Computed values

According to PET-OMat-S (machine-learned potential), Sn3GeSi2 (Cm) has a Debye characteristic temperature from elastic data of 274.4 K.